Q: What does r2SCAN give for the strontium vanadium bismuth oxide Sr$_3$VBiO$_8$ (R3m)?
A: The volume is 15.5 Å³/atom.

Task: estimate the HSE03 result for TiNH (F-43m) (+3% shear strain between [001] and [110]).
Answer: lowest optical phonon at the zone centre (negative if imaginary) 197.6 cm⁻¹

Task: estimate the HSE06 result for the potassium hafnium oxide KHfO$_3$ (C2/m).
Answer: lattice constant a 11.06 Å, lattice constant b 4.116 Å, lattice constant c 7.209 Å, density 6.185 g/cm³, mean distance to the nearest neighbour 2.028 Å and β of the conventional cell 119.7 °

Q: What does r2SCAN+D3(BJ) give for Cd2SbAsBr2 (Pm)?
A: The highest zone-centre vibration of the computed cell is 235.7 cm⁻¹.

Task: estimate the BLYP result for A15 Cr$_3$Si (-3% biaxial strain in the (111) plane).
Answer: density of states within about 0.2 eV of the Fermi level 0.712 states/eV per atom, energy relative to the unstrained cell 29.93 meV/atom and mean in-plane stress, positive in tension -14.29 GPa

Q: What does r2SCAN give for ordered Cu$_2$FeSi$_{0.5}$Ge$_{0.5}$S$_4$ (Pm)?
A: The formation energy is -0.54 eV/atom.

Q: What does optB86b-vdW give for the tantalum niobium carbide TaNb$_3$C$_3$ (R3m)?
A: The volume is 12.4 Å³/atom.

Task: estimate the MS-PBEl result for BaSrCuAg intermetallic (F-43m).
Answer: formation energy -0.04 eV/atom

Task: estimate the PBEsol result for ordered MgSe$_{0.5}$Te$_{0.5}$ (I-42d) (+1.2% biaxial strain in the (001) plane).
Answer: static dielectric constant 7.8

Q: What does PBEsol give for Ti$_4$GaSn intermetallic (P-6m2) (-1.5% biaxial strain in the (11-20) plane)?
A: The volume is 16.4 Å³/atom.

Task: estimate the r2SCAN result for SnPb$_2$S$_2$I$_2$ (C2/m) (remark: doubtful).
Answer: mean electronic relative permittivity 8.506 and long-wavelength refractive index (mean over directions) 2.917

Task: estimate the HSE06 result for the lithium tantalum selenide Li$_3$TaSe$_4$ (P-43m) (on the lattice of Li3VSe4).
Answer: calculated smallest direct gap 3.835 eV

Task: estimate the HSE06 result for Rb$_2$MgZnSTe$_2$ (Cm).
Answer: calculated band gap 2.98 eV

Task: estimate the PBEsol result for cubic BAs (F-43m).
Answer: bulk modulus 141 GPa
Experimentally, it has a bulk modulus of 148 GPa (cubic).

Task: estimate the HSE06 result for ScBi$_2$SbS$_6$ (P1) (remark: doubtful: it includes the strain energy of another functional's geometry).
Answer: energy of mixing from ScBi3S6 and ScSb3S6 in the R-3 structure 2.206 meV/atom

Task: estimate the HSE06 result for the silver oxide Ag$_2$O$_3$ (Fdd2) (+1.5% uniaxial strain along [001]).
Answer: calculated smallest direct gap 2.152 eV, energy relative to the unstrained cell 0.342 meV/atom and uniaxial stress, positive in tension 0.587 GPa